Calculated properties

* Ba1 Hf2 O6 Sr1 (space group Fm-3m): PBEsol E_rel (reference: P4/mmm ordering, 33% unlike pairs) 3.790 meV/atom